Calculated properties

r2SCAN on r2SCAN+rVV10 geometries run on free-standing (101) slab of tetragonal (P42/nmc) HfO2 with 6 cation layers, indexed on a 3.6 × 3.6 × 5.2 Å cell, bare, doped with 2 La for Hf and 1 O vacancy per 45 Å² cell, dopants in the outermost cation layer (remark: not checked against measurements; the doped film is only metastable) finished: La dopant formation energy with hexagonal La2O3 as source and monoclinic HfO2 as sink = -1.124 eV per La, vacuum-level step change ΔΔE_vac (doped minus undoped, dopant side minus opposite side) = -0.52 eV